Calculated properties

crystal, system, method, remark, log10 of the first-order rate constant for molecular desorption in s⁻¹ at 250 °C
alpha-cristobalite SiO2(101) with 4.9 surface hydroxyls per nm² present as single silanols, "MoO2Cl2 adsorbed on a full inhibitor layer of (dimethylamino)trimethylsilane (bound by SiMe3(NMe2) + H* → SiC3H9* + C2H7N; 2.5 per nm²), less one molecule per cell,, 1.63 nm² cell", transition-state theory on rev-vdW-DF2//r2SCAN+rVV10, not checked against measurements; with estimated vibrations, 12.6